x = 1.5 composition of a-SiOₓ modeled by Si$_{44}$O$_{66}$, one Ar atom, at one cell's bottleneck, in a ring of 10 Si and 9 O atoms, centred 2.53 Å from the nearest atom of the undisturbed glass, closest contact Ar to O 2.73 Å / r²SCAN+rVV10 (remark: the glass is a bond-switching model) / length of the hop over the barrier: 5.1 Å / largest net move of an atom of the glass in the hop over the barrier: 0.2 Å / barrier of that single hop from its shallower side (at coarser settings): 0.24 eV / barrier of that single hop from its deeper side (at coarser settings): 0.47 eV
GeS$_{2}$ (amorphous), one Kr atom, at one cell's bottleneck, centred 1.94 Å from the nearest atom of the undisturbed glass, closest contact Kr to S 3.22 Å / r²SCAN+rVV10 (remark: a learned potential made the glass) / length of the hop over the barrier: 4.8 Å / largest net move of an atom of the glass in the hop over the barrier: 0.9 Å / barrier of that single hop from its shallower side (at coarser settings): 0.19 eV / barrier of that single hop from its deeper side (at coarser settings): 0.81 eV
CaMgSi$_{2}$O$_{6}$ (amorphous), one He atom, at one cell's bottleneck, in a ring of 1 Ca, 2 Mg, 3 Si and 6 O atoms, centred 1.65 Å from the nearest atom of the undisturbed glass, closest contact He to Ca 2.12 Å / r²SCAN+rVV10 (remark: a learned potential made the glass; bonds of the glass change) / length of the hop over the barrier: 4.0 Å / largest net move of an atom of the glass in the hop over the barrier: 0.2 Å / barrier of that single hop from its shallower side (at coarser settings): 0.36 eV / barrier of that single hop from its deeper side (at coarser settings): 0.74 eV
Al$_{2}$SiO$_{5}$ (amorphous), one Ne atom, at one cell's bottleneck, in a ring of 4 Al, 2 Si and 6 O atoms, centred 1.43 Å from the nearest atom of the undisturbed glass, closest contact Ne to O 2.23 Å / r²SCAN+rVV10 (remark: a learned potential made the glass) / length of the hop over the barrier: 3.8 Å / largest net move of an atom of the glass in the hop over the barrier: 0.7 Å / barrier of that single hop from its shallower side (at coarser settings): 1.04 eV / barrier of that single hop from its deeper side (at coarser settings): 1.92 eV
SnO$_{2}$ (amorphous), one H2 molecule, at one cell's bottleneck, in a ring of 5 Sn and 5 O atoms, centred 1.66 Å from the nearest atom of the undisturbed glass, closest contact H to O 1.70 Å / r²SCAN+rVV10 (remark: a learned potential made the glass; for the intact gas, which may also react with the glass) / length of the hop over the barrier: 3.9 Å / largest net move of an atom of the glass in the hop over the barrier: 0.5 Å / barrier of that single hop from its shallower side (at coarser settings): 0.34 eV / barrier of that single hop from its deeper side (at coarser settings): 1.02 eV
GeSe$_{2}$ (amorphous), one H2O molecule, at one cell's bottleneck, centred 1.84 Å from the nearest atom of the undisturbed glass, closest contact H to Se 2.30 Å / r²SCAN+rVV10 (remark: a learned potential made the glass; a lower path may be missing) / length of the hop over the barrier: 3.6 Å / largest net move of an atom of the glass in the hop over the barrier: 0.9 Å / barrier of that single hop from its shallower side (at coarser settings): 0.12 eV / barrier of that single hop from its deeper side (at coarser settings): 0.40 eV
Na$_{2}$Si$_{2}$O$_{5}$ (amorphous), one triplet O2 molecule, at one cell's bottleneck, centred 0.59 Å from the nearest atom of the undisturbed glass, closest contact O to O 2.21 Å / r²SCAN+rVV10 (remark: a learned potential made the glass; bonds of the glass change; the search can miss sites where the gas takes an electron or reacts; a lower path may be missing) / length of the hop over the barrier: 0.7 Å / largest net move of an atom of the glass in the hop over the barrier: 1.9 Å / barrier of that single hop from its shallower side (at coarser settings): 0.20 eV / barrier of that single hop from its deeper side (at coarser settings): 0.28 eV
amorphous TiO2, one N2 molecule, at one cell's bottleneck, centred 1.57 Å from the nearest atom of the undisturbed glass, closest contact N to O 2.17 Å / r²SCAN+rVV10 (remark: a learned potential made the glass; bonds of the glass change; the gas only turns or shifts at the saddle; the barrier is only a lower bound for its path; a lower path may be missing) / length of the hop over the barrier: 0.3 Å / largest net move of an atom of the glass in the hop over the barrier: 0.2 Å / barrier of that single hop from its shallower side (at coarser settings): 0.46 eV / barrier of that single hop from its deeper side (at coarser settings): 0.71 eV
Zr$_{2}$Al$_{2}$O$_{7}$ (amorphous), one N2 molecule, at one cell's bottleneck, in a ring of 3 Al, 2 Zr and 5 O atoms, centred 0.52 Å from the nearest atom of the undisturbed glass, closest contact N to O 2.16 Å / r²SCAN+rVV10 (remark: a learned potential made the glass; bonds of the glass change; for the intact gas, which may also react with the glass) / length of the hop over the barrier: 4.2 Å / largest net move of an atom of the glass in the hop over the barrier: 0.5 Å / barrier of that single hop from its shallower side (at coarser settings): 1.36 eV / barrier of that single hop from its deeper side (at coarser settings): 1.69 eV
amorphous MgSiO3, one H2O molecule, at one cell's bottleneck, in a ring of 1 Mg, 4 Si and 5 O atoms, centred 1.8 Å from the nearest atom of the undisturbed glass, closest contact H to O 1.57 Å / r²SCAN+rVV10 (remark: a learned potential made the glass; bonds of the glass change; for the intact gas, which may also react with the glass; a lower path may be missing) / length of the hop over the barrier: 4.3 Å / largest net move of an atom of the glass in the hop over the barrier: 1.3 Å / barrier of that single hop from its shallower side (at coarser settings): 0.56 eV / barrier of that single hop from its deeper side (at coarser settings): 2.40 eV